PET-MAD-S 1.6 (machine-learned potential) run on orthorhombic IrPTe (Pca2_1, orthorhombic) finished: shear modulus (VRH average) = 98.53 GPa, Young's modulus (Voigt–Reuss–Hill average) = 240.9 GPa, ν (Hill average) = 0.222, longitudinal wave speed c_L in a polycrystal = 5.158 km/s, transverse sound velocity v_t of the polycrystalline aggregate = 3.082 km/s, θ_D from elastic constants = 382.5 K
PET-OMat-S (machine-learned potential) run on hexagonal V4GaSiC2 (P-6m2, hexagonal) finished: shear modulus (VRH average) = 125.5 GPa, Young's modulus (Voigt–Reuss–Hill average) = 305.1 GPa, second-order elastic constant C11 = 319.6 GPa, second-order elastic constant C12 = 87.84 GPa, second-order elastic constant C13 = 119.5 GPa, second-order elastic constant C33 = 315.2 GPa
SevenNet-l3i5 (machine-learned potential) run on cubic Ca3InN (Pm-3m, cubic) finished: shear modulus (VRH average) = 29.54 GPa, Young's modulus (Voigt–Reuss–Hill average) = 74.48 GPa, second-order elastic constant C11 = 92.25 GPa, second-order elastic constant C12 = 31.72 GPa, second-order elastic constant C44 = 29.06 GPa, ν (Hill average) = 0.261
r2SCAN run on gamma-magnesium hydride, initial structure: Pbcn finished: shear modulus (VRH average) = 37.04 GPa, Young's modulus (Voigt–Reuss–Hill average) = 89.75 GPa, energy difference ΔE vs. the rutile-type polymorph = 2.13 meV atom⁻¹, ν (Hill average) = 0.212, longitudinal wave speed c_L in a polycrystal = 8.254 km/s
PET-OMAD-S (machine-learned potential) run on Ir4Sb4TeSe3 (R3) finished: shear modulus (VRH average) = 77.78 GPa, Young's modulus (Voigt–Reuss–Hill average) = 195.8 GPa, second-order elastic constant C11 = 242.6 GPa, second-order elastic constant C12 = 89.36 GPa, second-order elastic constant C13 = 85.20 GPa, second-order elastic constant C33 = 214.8 GPa
PBEsol run on rhombohedral In3Al2P3N2 (R3m, rhombohedral) finished: shear modulus (VRH average) = 27.21 GPa, Young's modulus (Voigt–Reuss–Hill average) = 74.07 GPa, second-order elastic constant C11 = 115.7 GPa, second-order elastic constant C12 = 76.71 GPa, second-order elastic constant C13 = 59.17 GPa, second-order elastic constant C33 = 188.2 GPa
Stillinger-Weber (force field) run on Cd2Hg2SeS2Te (Pm) finished: shear modulus (VRH average) = 25.10 GPa, Young's modulus (Voigt–Reuss–Hill average) = 65.31 GPa, highest Γ-point phonon frequency of the simulation cell = 354.7 1/cm, excess enthalpy over a mechanical mixture of Pm Cd2Hg2Se3Te and Pm Cd2Hg2S3Te = -4.008 meV atom⁻¹, ν (Hill average) = 0.301, longitudinal wave speed c_L in a polycrystal = 3.621 km/s
PET-MAD-S 1.6 (machine-learned potential) run on orthorhombic FrCs3I4 (Cmmm, orthorhombic) finished: shear modulus (VRH average) = 4.26 GPa, Young's modulus (Voigt–Reuss–Hill average) = 10.84 GPa, ν (Hill average) = 0.271, longitudinal wave speed c_L in a polycrystal = 1.873 km/s, transverse sound velocity v_t of the polycrystalline aggregate = 1.049 km/s, θ_D from elastic constants = 88.53 K
PET-MAD-S 1.6 (machine-learned potential) run on AgCu6Si (P-6m2) finished: shear modulus (VRH average) = 48.07 GPa, Young's modulus (Voigt–Reuss–Hill average) = 128.8 GPa, second-order elastic constant C11 = 198.9 GPa, second-order elastic constant C12 = 108.0 GPa, second-order elastic constant C13 = 88.68 GPa, second-order elastic constant C33 = 237.0 GPa
PBEsol run on Cd3HgSeTe3 (R3m) finished: shear modulus (VRH average) = 14.05 GPa, Young's modulus (Voigt–Reuss–Hill average) = 38.02 GPa, second-order elastic constant C11 = 66.39 GPa, second-order elastic constant C12 = 34.07 GPa, second-order elastic constant C13 = 29.60 GPa, second-order elastic constant C33 = 69.67 GPa
PET-OMat-S (machine-learned potential) run on tetragonal ZnAl2SnAs4 (I-42m, tetragonal) finished: shear modulus (VRH average) = 36.59 GPa, Young's modulus (Voigt–Reuss–Hill average) = 91.00 GPa, second-order elastic constant C11 = 92.30 GPa, second-order elastic constant C12 = 43.25 GPa, second-order elastic constant C13 = 42.28 GPa, second-order elastic constant C33 = 92.00 GPa
PBEsol run on rhombohedral ZrTi2B6 (R-3m, rhombohedral) finished: shear modulus (VRH average) = 253.1 GPa, Young's modulus (Voigt–Reuss–Hill average) = 571.6 GPa, second-order elastic constant C11 = 630.8 GPa, second-order elastic constant C12 = 67.92 GPa, second-order elastic constant C13 = 118.4 GPa, second-order elastic constant C33 = 455.4 GPa
PBEsol run on CuHg2AlSe2S2 (Fmm2) finished: shear modulus (VRH average) = 20.70 GPa, Young's modulus (Voigt–Reuss–Hill average) = 56.22 GPa, highest Γ-point phonon frequency of the simulation cell = 390.9 1/cm, excess enthalpy over a mechanical mixture of I-42m CuHg2AlS4 and I-42m CuHg2AlSe4 = 6.684 meV atom⁻¹, ν (Hill average) = 0.358, longitudinal wave speed c_L in a polycrystal = 3.817 km/s
MACE-MPA-0+D3(BJ) (machine-learned potential) run on cubic Cs2KIrO6 (Fm-3m, cubic) finished: shear modulus (VRH average) = 18.79 GPa, Young's modulus (Voigt–Reuss–Hill average) = 49.62 GPa, second-order elastic constant C11 = 82.29 GPa, second-order elastic constant C12 = 27.88 GPa, second-order elastic constant C44 = 14.61 GPa, ν (Hill average) = 0.320
PET-MAD-S 1.6 (machine-learned potential) run on trigonal WSi5C6 (P3m1, trigonal) finished: shear modulus (VRH average) = 148.6 GPa, Young's modulus (Voigt–Reuss–Hill average) = 362.8 GPa, second-order elastic constant C11 = 432.9 GPa, second-order elastic constant C12 = 119.6 GPa, second-order elastic constant C13 = 87.31 GPa, second-order elastic constant C33 = 497.4 GPa
PET-OMAD-S+D3(BJ) (machine-learned potential) run on LiCaBi (P63mc) finished: shear modulus (VRH average) = 8.95 GPa, Young's modulus (Voigt–Reuss–Hill average) = 24.16 GPa, second-order elastic constant C11 = 50.58 GPa, second-order elastic constant C12 = 18.39 GPa, second-order elastic constant C13 = 17.85 GPa, second-order elastic constant C33 = 35.49 GPa